First-principles data

- Ru (ruthenium) in #194, Cu_Ru + H_i defect complex, 96-site supercell, 1.89 Å apart, sharing 4 host neighbours, H beside 5 Ru: PBEsol on rescaled r2SCAN geometries (remark: not checked against measurements) binding energy of the complex (positive if association is favoured) 0.058 eV